Cu(111) (clean surface), surface Cu atom (bonded to 9 Cu, and to Sb of the adsorbate; level with the adsorbate-free surface's top heavy atom; one of 3 alike) beside intact adsorbed SbMe3, coverage 1.14 per nm²
functional: r²SCAN ΔSCF on r²SCAN+rVV10 geometries
remark: its lab check passed, but had no case like this
BE(Cu 2p3/2) relative to the Fermi edge with single-line experimental calibration: 932.85 eV
ΔBE(Cu 2p3/2) vs. the substrate peak: 0.05 eV
Cu 2p3/2 XPS shift due to initial-state effects, measured from the substrate's own peak: 0.00 eV
final-state contribution to the Cu 2p3/2 core-level shift relative to the substrate peak: 0.05 eV